Calculated properties

Compound & Space group & Case & experimental value & Method & Remark & Result \\
\hline
rhombohedral Zr$_3$TiZn$_8$ & R3m, #160 & - & - & DFT (PBEsol) & - & density of states within about 0.4 eV of the Fermi level 0.993 states/eV per atom \\
Si3Sb4 & P63/m & +3% uniaxial strain along [1-100], other dimensions held & - & DFT (PBEsol) & doubtful & density of states within about 0.4 eV of the Fermi level 0.307 states/eV per atom \\
Co2Si-type Ni$_2$Ge & - & under biaxial strain of -1.5% in the (001) plane & - & DFT (PBE) & - & density of states within about 0.4 eV of the Fermi level 0.497 states/eV per atom; energy relative to the unstrained cell 4.103 meV/atom; mean in-plane stress, positive in tension -3.430 GPa \\
Co3Ni3Sn4S4 & Cm & -1.6% biaxial strain in the (001) plane & - & DFT (PBEsol) & - & density of states within about 0.4 eV of the Fermi level 0.613 states/eV per atom; energy relative to the unstrained cell 4.581 meV/atom; mean in-plane stress, positive in tension -3.116 GPa \\
monoclinic Co$_3$Ni$_2$Si$_{10}$ & C2/m, #12 & [010], [001] shear strain component = +0.75% & - & DFT (r2SCAN) & - & density of states within about 0.4 eV of the Fermi level 0.193 states/eV per atom \\
tetragonal ZrTi$_3$N$_4$ & I4/mmm, #139 & - & - & DFT (PBEsol) & - & density of states within about 0.4 eV of the Fermi level 0.422 states/eV per atom; energy relative to the P4/mmm order 5.729 meV/atom \\
TiNbO4 & I41/a & - & - & DFT (PBEsol) & - & density of states within about 0.4 eV of the Fermi level 0.655 states/eV per atom \\
trigonal Hf$_4$SSe$_5$Te$_2$ & P3m1, #156 & cell parameters taken from Pt$_4$SSe$_5$Te$_2$ & - & DFT (PBE) & - & density of states within about 0.4 eV of the Fermi level 0.204 states/eV per atom \\
delta-MoN & P63mc & +2.25% uniaxial strain along [0001] & - & DFT (PBE) & - & density of states within about 0.4 eV of the Fermi level 0.436 states/eV per atom; uniaxial stress, positive in tension 13.16 GPa \\
trigonal PtSnV$_2$Se$_8$ & P3m1, #156 & under biaxial strain of +1% in the (0001) plane & - & rev-vdW-DF2 & - & density of states within about 0.4 eV of the Fermi level 0.527 states/eV per atom; spin polarisation near the Fermi level 68.60 %; largest spin moment on one atom 1.356 μB; energy relative to the unstrained cell 1.715 meV/atom; mean in-plane stress, positive in tension 1.174 GPa \\
orthorhombic ZrTi$_3$Si$_4$ & Cmc2$_1$, #36 & under biaxial strain of -1.5% in the (100) plane & - & DFT (r2SCAN) & - & density of states within about 0.4 eV of the Fermi level 0.340 states/eV per atom; energy relative to the unstrained cell 6.259 meV/atom; mean in-plane stress, positive in tension -4.563 GPa \\
orthorhombic Ti$_2$TaNbAl$_{12}$ & Pmmm, #47 & +1% uniaxial deformation along [100] & - & DFT (PBEsol) & - & density of states within about 0.4 eV of the Fermi level 0.312 states/eV per atom; energy relative to the unstrained cell 0.900 meV/atom; uniaxial stress, positive in tension 1.870 GPa \\
ZrTi2MoSi8 & C222 & - & - & DFT (PBEsol) & - & density of states within about 0.4 eV of the Fermi level 0.346 states/eV per atom \\
monoclinic RuTaNbO$_6$ & C2/m, #12 & - & - & DFT (r2SCAN) & doubtful & density of states within about 0.4 eV of the Fermi level 0.343 states/eV per atom \\
tetragonal Co$_2$Pt$_3$Si$_{10}$ & I4/mmm, #139 & at a pressure of 1.5 GPa & - & DFT (r2SCAN) & - & density of states within about 0.4 eV of the Fermi level 0.160 states/eV per atom \\
Ag2Au7Sn3 & P3m1 & - & - & PBE+D3(BJ) & - & density of states within about 0.4 eV of the Fermi level 0.246 states/eV per atom \\
cubic LiPdGa$_2$ & Pm$\bar{3}$m, #221 & - & - & DFT-LDA & - & density of states within about 0.4 eV of the Fermi level 0.315 states/eV per atom \\
rhombohedral LaYB$_6$C$_6$ & R3m, #160 & - & - & DFT (PBE) & - & density of states within about 0.4 eV of the Fermi level 0.192 states/eV per atom \\
CoTe & P63/mmc & - & - & WC & - & density of states within about 0.4 eV of the Fermi level 0.922 states/eV per atom \\
cubic MnAu & Pm$\bar{3}$m, #221 & cell parameters taken from MnZn & unstrained MnAu (body-centred tetragonal, c/a < 1, P4/mmm): ordered moment 4.2 μB (for Mn) & LDA (VWN) & - & density of states within about 0.4 eV of the Fermi level 0.649 states/eV per atom; largest spin moment on one atom 3.380 μB \\
tetragonal RbNb$_4$O$_5$F & P4/mmm, #123 & cell parameters taken from KNb$_4$O$_5$F & - & DFT (r2SCAN) & - & density of states within about 0.4 eV of the Fermi level 0.202 states/eV per atom \\
FeI2 & P-3m1 & -1% uniaxial strain along [11-20] & unstrained FeI2 (CdI2 type, P-3m1): ordered moment 3.7 μB (for Fe) & rev-vdW-DF2 & - & density of states within about 0.4 eV of the Fermi level 1.059 states/eV per atom; largest spin moment on one atom 3.336 μB; energy relative to the unstrained cell 0.442 meV/atom; uniaxial stress, positive in tension -0.531 GPa \\
monoclinic MoTi$_7$N$_8$ & P2/m, #10 & - & - & LAK & - & density of states within about 0.4 eV of the Fermi level 0.395 states/eV per atom \\
Co3Pt3Al2 & Fmmm & spins ferromagnetic & - & DFT (PBEsol) & - & density of states within about 0.4 eV of the Fermi level 1.060 states/eV per atom; spin polarisation near the Fermi level -66.25 %; largest spin moment on one atom 1.560 μB \\
tetragonal NbZrGe$_2$O$_8$ & P$\bar{4}$m2, #115 & at a pressure of 3 GPa & - & DFT (PBEsol) & doubtful & density of states within about 0.4 eV of the Fermi level 0.175 states/eV per atom \\
monoclinic AuCu$_5$Sn$_4$Bi$_2$ & Cm, #8 & (001) plane strained biaxially by -2.25%, remaining dimensions unchanged & - & DFT (PBEsol) & - & density of states within about 0.4 eV of the Fermi level 0.362 states/eV per atom; mean in-plane stress, positive in tension -5.154 GPa \\
trigonal Sn$_2$S$_2$SeTe & P3m1, #156 & P3m1 ordered phase, 30% dissimilar pairs & - & PBEsol+D3 & - & density of states within about 0.4 eV of the Fermi level 0.253 states/eV per atom \\
orthorhombic WTa$_3$O$_8$ & Pmmm, #47 & cell parameters taken from WV$_3$O$_8$ & - & LAK & - & density of states within about 0.4 eV of the Fermi level 0.443 states/eV per atom \\
hexagonal TaW$_2$N$_3$ & P$\bar{6}$m2, #187 & +2% axial strain along [0001] at fixed cross-section & - & DFT (r2SCAN) & - & density of states within about 0.4 eV of the Fermi level 0.383 states/eV per atom \\
MoSb2 & Pnnm & on the lattice of CrSb2 & - & DFT (PBEsol) & - & density of states within about 0.4 eV of the Fermi level 0.797 states/eV per atom \\
monoclinic Ta$_8$Nb$_2$C$_5$ & C2/m, #12 & +3% uniaxial deformation along [100] & - & DFT (r2SCAN) & - & density of states within about 0.4 eV of the Fermi level 0.287 states/eV per atom \\
orthorhombic TiVW$_2$N$_2$ & C222$_1$, #20 & (001) plane strained biaxially by -3%, remaining dimensions unchanged & - & DFT (r2SCAN) & - & density of states within about 0.4 eV of the Fermi level 0.366 states/eV per atom; energy relative to the unstrained cell 49.56 meV/atom; mean in-plane stress, positive in tension -24.25 GPa \\